Simulation summary

Formula & System & Method & Remark & Adsorption energy before reaction (negative if bound) [eV] & Reaction energy (from the separated reactants to the separated products) [eV] & Reaction energy (from the separated reactants to the adsorbed products, before desorption) [eV] & Desorption energy of the gaseous product [eV] \\
\hline
H-terminated Si(001)-(2×1) under +1.5% biaxial strain & reaction BH3(g) + H* → BH2* + H2(g) (exchange with a surface group; the two bonds swap partners) at a surface Si atom, 2.44 nm² surface cell & ωB97M-V//r2SCAN+rVV10 with a CCSD(T) cluster correction & not checked against measurements & -0.62 & 0.08 & 0.02 & 0.06 \\
(101) surface of α-cristobalite SiO$_{2}$ with 4.9 F/nm² & ligand transfer F* + SiCl3(CH3) → Cl* + SiFCl2(CH3), which hands Cl to a top Si atom (originally bonded to 3 O and 1 F), 1.63 nm² surface cell & RPBE//r2SCAN+rVV10 & not checked against measurements & 0.23 & 0.07 & 0.24 & -0.17 \\